First-principles data

O(2×1)/Mo(110) with threefold-hollow adsorption at θ_O = 0.5, surface Mo atom (bonded to H, 2 O and 10 Mo; 1.1 Å below the adsorbate-free surface's top heavy atom) beside reacted SiH4 (split into SiH3 (on O) and H (on Mo)), at a coverage of 0.89/nm² / r²SCAN on r²SCAN+rVV10 geometries (remark: other products may be lower) / Q_Bader of Mo (ground state): 0.60 e / Bader charge on Mo in the core-hole state, including the charge of the hole: 0.15 e